| compound | space group | case | functional | result | measured |
|---|---|---|---|---|---|
| MgPb₃SeTe₃ | R3m | - | DFT (r2SCAN) | ρ 5.714 g cm⁻³; average nearest-neighbour interatomic distance 2.909 Å; cell parameter a 4.366 Å; lattice constant c 58.49 Å; mean bond length between the Pb site and its 4 nearest neighbours 3.184 Å | - |
| CrMo₄ | R3̄m | - | DFT (r2SCAN) | ρ 9.742 g cm⁻³; average nearest-neighbour interatomic distance 2.669 Å; cell parameter a 4.383 Å; lattice constant c 13.40 Å; mean bond length between the Cr site and its 8 nearest neighbours 2.677 Å | - |
| SrCa3Sb4N4 | Cm | - | DFT (r2SCAN) | ρ 4.814 g cm⁻³; average nearest-neighbour interatomic distance 2.155 Å; cell parameter a 10.15 Å; cell length b 8.715 Å; lattice constant c 7.572 Å; β angle of the conventional unit cell 129.3 degrees | - |
| YLaO₃ | R32 | - | DFT (r2SCAN) | ρ 5.714 g cm⁻³; average nearest-neighbour interatomic distance 2.309 Å; cell parameter a 6.031 Å; lattice constant c 15.27 Å; mean bond length between the La site and its 6 nearest neighbours 2.447 Å | - |
| CSi₃ | R3̄m | - | DFT (r2SCAN) | ρ 2.710 g cm⁻³; average nearest-neighbour interatomic distance 2.023 Å; cell parameter a 3.409 Å; lattice constant c 35.17 Å; mean bond length between the C site and its 4 nearest neighbours 2.012 Å | - |
| InGaO₃ | Cmc2₁ | - | r2SCAN+D3(BJ) | ρ 6.268 g cm⁻³; average nearest-neighbour interatomic distance 1.909 Å; cell parameter a 3.259 Å; cell length b 14.71 Å; lattice constant c 5.140 Å; mean distance between the O site and its first-shell neighbors 2.007 Å | - |
| rock-salt zirconium mononitride | - | +2.4% axial strain in the [001] direction | DFT (r2SCAN) | ρ 7.135 g cm⁻³; average nearest-neighbour interatomic distance 2.284 Å; minimum distance from Zr to its nearest neighbors 2.284 Å; maximum first-shell bond length around zirconium 2.348 Å; average strain perpendicular to the loading direction -0.409 % | unstrained ZrN (cubic, Fm-3m): density = 7.32 g/cm³ (293 K) |
| Pd₂Fe₇ | P3̄1m | - | DFT (r2SCAN) | ρ 8.597 g cm⁻³; average nearest-neighbour interatomic distance 2.543 Å; cell parameter a 4.666 Å; lattice constant c 6.185 Å | - |
| Ga₅AlP₆ | P31m | - | DFT (r2SCAN) | ρ 3.825 g cm⁻³; average nearest-neighbour interatomic distance 2.360 Å; cell parameter a 6.662 Å; lattice constant c 6.341 Å; mean bond length between the P site and its 4 nearest neighbours 2.363 Å | - |
| PtCd₅ | P6̄m2 | - | DFT (r2SCAN) | ρ 10.52 g cm⁻³; average nearest-neighbour interatomic distance 2.938 Å; cell parameter a 3.103 Å; lattice constant c 14.33 Å; mean bond length between the Cd site and its 12 nearest neighbours 3.065 Å | - |
| InN | P63/mmc | - | DFT (r2SCAN) | ρ 8.251 g cm⁻³; average nearest-neighbour interatomic distance 2.351 Å; cell parameter a 3.257 Å; lattice constant c 5.643 Å; mean bond length between the In site and its 6 nearest neighbours 2.351 Å | InN (wurtzite, P63mc): density = 6810 kg/m³ (300 K) |
| HfLi₂ | P6/mmm | - | DFT (r2SCAN) | ρ 5.650 g cm⁻³; average nearest-neighbour interatomic distance 2.791 Å; cell parameter a 4.836 Å; lattice constant c 2.791 Å; mean bond length between the Li site and its 3 nearest neighbours 2.791 Å | - |